First-principles data

## Nb2VB6 (R-3m)
RPBE results
remark: doubtful: it includes the strain energy of another functional's geometry
energy of mixing from NbB2 and VB2 in the P6/mmm structure: 24.21 meV/atom